- Sc₃PbSe₄ (scandium lead selenide) [Pm3̄m]: revPBE (remark: doubtful: it includes the strain energy of another functional's geometry) ScSe–PbSe mixing energy (Fm3̄m endmembers as reference) 166.7 meV per atom